Calculated properties

According to HSE06 on r2SCAN geometries, an O atom (bonded to 1 In, 1 Ga and 1 Zn; 2.74 Å from the defect) at an O vacancy holding one H (charge +1; as H on metal; the missing O was bonded to 1 In, 1 Ga and 1 Zn; nearest metals Ga at 2.0 Å, Zn at 2.0 Å, In at 2.5 Å, Zn at 3.2 Å and In at 3.4 Å) in a-InGaZnO4 (remark: such values missed their lab check; a learned potential made the glass) has a C_Q (e²qQ/h) of ¹⁷O of 5.58 MHz.